Formula	Case	Functional	Closest Zn-Mo approach [Å]	Bader charge of the Zn solute [e]	Increase in normal expansion over the pure, solute-free grain boundary [Å]
Zn at the Σ17 (530)[001] symmetric tilt grain boundary in bcc Mo	substituting for Mo, 1.15 solute atoms per nm²	r2SCAN	2.50	-0.35	-0.02